compound & symmetry & system & theory & average outward displacement of the defect's nearest neighbors [Å] & largest displacement of a host atom [Å] \\
\hline
AgCuIn$_{4}$ & Fmmm, No. 69 & neutral missing In atom (v$_{In}$) (site 2 of 2), 24-atom cell & DFT-r2SCAN & -0.035 & 0.359 \\
Zr$_{3}$Pd$_{2}$Zn & P4mm, No. 99 & neutral missing Pd atom (v$_{Pd}$) (14-fold site), 24-atom cell & DFT-r2SCAN & -0.015 & 0.050 \\
Mg$_{14}$SiSb & P-6m2, No. 187 & neutral missing Mg atom (v$_{Mg}$) (next to 12 Mg), 32-atom cell & DFT-r2SCAN & -0.024 & 0.135 \\
Sc$_{2}$NiIn$_{8}$ & P4/mmm, No. 123 & neutral missing Sc atom (v$_{Sc}$), 33-atom cell & DFT-r2SCAN & -0.056 & 0.082 \\